Calculated properties

At the r2SCAN meta-GGA level, CaTe [No. 194] (+1% uniaxial strain along [1-100]) shows a ⟨ε⊥⟩ of -0.246 %.